DFT results

Formula  Space group  Method  Result
trigonal LiGaS₂  P3m1  PBE  elastic stiffness c33 53.68 GPa; elastic stiffness c44 12.05 GPa
tetragonal ordered In₀.₅Ga₀.₅N  P-4m2  LDA  elastic stiffness c33 235.0 GPa; elastic stiffness c44 109.6 GPa
hexagonal TiCu  P6₃/mmc  PBE  elastic stiffness c33 162.7 GPa; elastic stiffness c44 32.06 GPa; maximum site-projected spin moment 0.540 Bohr magnetons
trigonal ordered TiSe₀.₅Te₁.₅  P3m1  rev-vdW-DF2  elastic stiffness c33 35.43 GPa; elastic stiffness c44 5.61 GPa; Poisson's ratio from the Hill-averaged bulk and shear moduli 0.324